First-principles data

## BiPtY (F-43m, cubic), neutral B_{i} center, 24-atom cell, from the pure elements
GGA-PBE results
remark: doubtful: it includes the strain energy of another functional's geometry
formation energy: 3.50 eV

## As2Na2Pd (Cmcm, orthorhombic)
GGA-PBEsol results
remark: doubtful: it includes the strain energy of another functional's geometry
ΔHf: -0.40 eV atom⁻¹

## CNNbTa (P3m1, trigonal), Ti_{Ta} center, 1 in 9
GGA-PBE results
ΔE_sub: -0.74 eV

## S2Te2VW (P-6m2, hexagonal)
r2SCAN+rVV10 results
density of states within about 0.4 eV of the Fermi energy: 0.326 states/eV per atom
spin polarization near the Fermi level: -47.36 %
maximum atom-resolved spin moment: 0.861 μ_B